Calculated properties

amorphous Ga-Zn mixed oxide with a molar Ga-to-Zn ratio of 1:5, Zn atom (bonded to 4 O; to 3 O without the defect; 3.34 Å from the defect) at interstitial H (charge +1; as a hydroxyl; nearest metals Zn at 2.4 Å, Zn at 2.4 Å, Zn at 2.5 Å, Zn at 2.5 Å and Zn at 2.7 Å); HSE06 on r2SCAN geometries (remark: such values missed their lab check; a learned potential made the glass; the sign means little, as η is near 1); quadrupole coupling C_Q of ⁶⁷Zn: -37.3 MHz
amorphous In-Zn oxide (In:Zn = 1:5), Zn atom (bonded to 4 O; 3.19 Å from the defect) at an O vacancy (charge 0; the missing O was bonded to 4 Zn; nearest metals Zn at 1.7 Å, Zn at 1.8 Å, Zn at 1.9 Å, Zn at 2.1 Å and Zn at 3.2 Å); HSE06 on r2SCAN geometries (remark: such values missed their lab check; a learned potential made the glass; it may ionize in a larger cell); quadrupole coupling C_Q of ⁶⁷Zn: 12.0 MHz